Computed values

formula, system, method, remark, "smallest principal static dielectric constant εs,min", principal static dielectric constant ε2 (ε1 ≤ ε2 ≤ ε3), highest principal value of the static permittivity tensor
8-formula-unit SrTiO3 perovskite supercell with 4 Ca substituted for Sr, "one quasi-random cell, (001) film clamped to the lattice of SrMoO3, space group Pm, pseudocubic axes a ≤ b, single domain at 0 K and fixed strain", r2SCAN+rVV10 with PBEsol's Born charges and ε∞, "this method missed its lab check; the perovskite cell's tilts and polarity may come from its cation order; for one orientation of the dopants; the cell is polar, so this may be a frozen ferroelectric's response; omits the quantum motion that keeps real SrTiO3 non-polar", 27.1, 55.9, 74.7